Computed values

Calculations on the second transition state in the aqueous cleavage of the Zr-O bond of Zr(OH)3-OZr(OH)3 (a cluster model of ZrO2) by F⁻ (1 further explicit water, etchant at 1 mol/L, a path on which the metal first binds the new group; at this point: H transfer) with ωB97M-V/SMD//B3LYP-D4 yield a WBI of the Zr–O bond to the leaving group of 0.68, an IAO atomic charge at the Zr centre of 1.79 e and an IAO-derived partial atomic charge on the O being displaced of -0.88 e.